Computed values

At the HSE06 level, orthorhombic Al4Cu3Ag (No. 65) (remark: without LO-TO splitting) shows a top zone-centre optical mode of 292 1/cm.
According to r2SCAN+rVV10, rhombohedral ordered Zn0.25Cd0.75S0.5Se0.5 (No. 160) has a mean atomic volume of 20.3 Å3/atom.
According to r2SCAN, trigonal Al3Fe2 (No. 164) (remark: not the ground state) has a lowest optical-branch frequency at the BZ center (negative for an imaginary mode) of 90.44 1/cm.
At the r2SCAN level, hexagonal AlAuV (No. 194) (remark: not the ground state) shows an E_form of -0.36 eV atom⁻¹.
At the PBEsol+D3(BJ) level, monoclinic AuRb3CsICl2 (No. 6) (remark: doubtful) shows an electron effective mass m* of 0.78 mₑ.
At the HSE06 level, triclinic Ga2MnS3O (No. 1) shows a maximum zone-centre phonon frequency ω_max of the modelled cell of 607.9 1/cm and an energy of mixing ΔE_mix (reference states: MnGa2S4 and MnGa2O4, both in space group I-4) of 29.17 meV atom⁻¹.
According to LDA, tetragonal PtNi2CrN (No. 123) has a total magnetic moment per atom of 0.42 μB/atom.
At the r2SCAN level, hexagonal Al3Li2Sr (No. 191) (remark: without LO-TO splitting) shows a top zone-centre optical mode of 440 1/cm.